Within GGA-PBE, AgKO (F-43m) (remark: doubtful: the cell is unstable against strain in DFT) is found to have an elastic constant C11 of 92.10 GPa, an elastic constant C12 of 16.65 GPa and an elastic constant C44 of -149.4 GPa.
Within GGA-PBEsol, Ga<sub>3</sub>N<sub>2</sub>Sb (P3m1) (remark: doubtful: the cell is unstable against strain in DFT) is found to have an elastic constant C11 of 189.0 GPa, an elastic constant C12 of 86.23 GPa, an elastic constant C13 of 23.09 GPa, an elastic constant C33 of 51.45 GPa and an elastic constant C44 of -20.32 GPa.
Within PBE+D3, AlBr<sub>4</sub>Li (P-4m2) (remark: doubtful: the cell is unstable against strain in DFT) is found to have an elastic constant C11 of -15.95 GPa, an elastic constant C12 of 105.5 GPa, an elastic constant C13 of 23.57 GPa, an elastic constant C33 of 31.16 GPa and an elastic constant C44 of -42.62 GPa.
Within PET-OMat-S (machine-learned potential), AuHg<sub>3</sub> (Pm-3m) (remark: doubtful: the cell is unstable against strain in DFT) is found to have an elastic constant C11 of 59.92 GPa, an elastic constant C12 of 50.86 GPa and an elastic constant C44 of -8.15 GPa.
Within PET-OMat-S (machine-learned potential), Sn2CdSeTe2 (P3m1) (on the lattice of Sn2GeSeTe2) is found to have an elastic constant C11 of 46.42 GPa, an elastic constant C12 of 29.72 GPa, an elastic constant C13 of 14.35 GPa, an elastic constant C33 of 28.48 GPa and an elastic constant C44 of -3.07 GPa.
Within PBEsol+U, HgO<sub>4</sub>S (F-43m) (remark: doubtful: the cell is unstable against strain in DFT) is found to have an elastic constant C11 of 54.84 GPa, an elastic constant C12 of 58.46 GPa and an elastic constant C44 of -9.88 GPa.
Within SevenNet-l3i5 (machine-learned potential), Sr2GeTiO6 (P-3m1) is found to have an elastic constant C11 of 134.5 GPa, an elastic constant C12 of 41.18 GPa, an elastic constant C13 of 12.94 GPa, an elastic constant C33 of 290.5 GPa and an elastic constant C44 of -7.54 GPa.
AlCuNi<sub>2</sub> (P3m1) was studied in PET-OMat-S (machine-learned potential), where its elastic constant C11 equals 284.3 GPa, its elastic constant C12 equals 128.1 GPa, its elastic constant C13 equals 84.19 GPa, its elastic constant C33 equals 324.0 GPa and its elastic constant C44 equals 35.02 GPa.
Within vdW-DF-cx, MoNi (Pm-3m) (remark: doubtful: the cell is unstable against strain in DFT) is found to have an elastic constant C11 of 123.3 GPa, an elastic constant C12 of 318.3 GPa and an elastic constant C44 of 90.25 GPa.
Cu<sub>3</sub>LiO<sub>2</sub> (R-3m) was studied in SevenNet-l3i5 (machine-learned potential), where its elastic constant C11 equals 88.09 GPa, its elastic constant C12 equals 86.09 GPa, its elastic constant C13 equals 74.76 GPa, its elastic constant C33 equals 89.46 GPa and its elastic constant C44 equals 7.28 GPa.
CoMo<sub>2</sub>Ni (P4/mmm) was studied in PET-OMat-S (machine-learned potential), where its elastic constant C11 equals 182.8 GPa, its elastic constant C12 equals 319.7 GPa, its elastic constant C13 equals 139.7 GPa, its elastic constant C33 equals 415.5 GPa and its elastic constant C44 equals 61.66 GPa.
Li<sub>2</sub>O (Pn-3m) was studied in rev-vdW-DF2 (remark: doubtful: the cell is unstable against strain in DFT), where its elastic constant C11 equals 45.42 GPa, its elastic constant C12 equals 54.48 GPa and its elastic constant C44 equals 31.25 GPa.